1. WS2, doped with 10^20.7 cm⁻³ Nb, grown at 1100 °C with anion share 0.9: VASP (PBEsol with hybrid band edges) (remark: an upper limit) log10 of the compensating charge density in e/cm³ 12